r²SCAN run on Sc3Ti13C8 in P-3m1 finished: max. atomic moment = 0.40 μB, magnetization = 0.00 T, absolute DOS spin polarization at EF = 0.00 %, energetic preference for ferromagnetism over the lowest-lying alternative ordering = -34 meV per magnetic atom
r²SCAN run on rhombohedral Sc₃ZrN in R3̄m, no. 166 (remark: the magnetic order is undecided) finished: max. atomic moment = 0.43 μB, magnetization = 0.05 T, absolute DOS spin polarization at EF = 15 %, energetic preference for ferromagnetism over the lowest-lying alternative ordering = -5 meV per magnetic atom
r²SCAN run on orthorhombic Co₅Pt₄ in Cmcm, no. 63 finished: max. atomic moment = 2.17 μB, magnetization = 1.14 T, absolute DOS spin polarization at EF = 54 %, energetic preference for ferromagnetism over the lowest-lying alternative ordering = 48 meV per magnetic atom
r2SCAN+D4 run on hexagonal V₆MoS₁₄ in P6₃/m, no. 176 (remark: the magnetic order is undecided) finished: max. atomic moment = 0.83 μB, magnetization = 0.17 T, absolute DOS spin polarization at EF = 60 %, energetic preference for ferromagnetism over the lowest-lying alternative ordering = 0.6 meV per magnetic atom
r²SCAN run on tetragonal Sc₃Hf₆Co₈ in I4/mmm, no. 139 finished: max. atomic moment = 1.40 μB, magnetization = 0.29 T, absolute DOS spin polarization at EF = 67 %, energetic preference for ferromagnetism over the lowest-lying alternative ordering = 6 meV per magnetic atom
r2SCANh run on triclinic FeVO₄ (iron vanadate) in P1̄, no. 2 finished: max. atomic moment = 3.85 μB, magnetization = 0.00 T, energetic preference for ferromagnetism over the lowest-lying alternative ordering = -15 meV per magnetic atom
r²SCAN run on tetragonal Fe₄Pt₄Ge in I4/mmm, no. 139 finished: max. atomic moment = 3.11 μB, magnetization = 1.20 T, absolute DOS spin polarization at EF = 45 %, energetic preference for ferromagnetism over the lowest-lying alternative ordering = 21.1 meV per magnetic atom
r²SCAN run on AcNiRu in Imma (remark: the magnetic order is undecided) finished: max. atomic moment = 0.15 μB, magnetization = 0.03 T, absolute DOS spin polarization at EF = 14 %, energetic preference for ferromagnetism over the lowest-lying alternative ordering = 2 meV per magnetic atom